DFT results

InGaZnO4 in a low-density amorphous state at 5.24 g/cm³, Zn atom (bonded to 4 O; 3.47 Å from the defect) at an O vacancy holding one H (charge -1; as H on metal; the missing O was bonded to 2 Ga and 2 Zn; nearest metals Ga at 1.8 Å, Zn at 2.5 Å, Ga at 2.9 Å, In at 3.3 Å and Zn at 3.5 Å) by HSE06 on r2SCAN geometries (remark: such values missed their lab check; a learned potential made the glass; it may ionize in a larger cell; metals trap two of the electrons, and in HSE06 such forms are almost never as stable as charge +1; includes a lasting rearrangement of the glass) -> quadrupole coupling C_Q of ⁶⁷Zn -34.3 MHz